DFT results

Crystal & Space group & System & Functional & Vibrational frequency in the harmonic approximation [1/cm] & Harmonic vibrational frequency (64-site supercell, single k-point) [1/cm] & Harmonic wavenumber after ¹⁴N → ¹⁵N isotopic substitution at the defect N atom [1/cm] & Harmonic vibrational frequency with silicon-30 substituted for silicon-28 at a site 1.74 Å from the defect's nitrogen atom [1/cm] \\
\hline
diamond cubic Si & Fd-3m & N_i-Bi_Si, charge 0, Cs symmetry, local vibrational mode: the 2nd highest of 3 & r2SCAN meta-GGA & 680 & 695 & 665 & 675 \\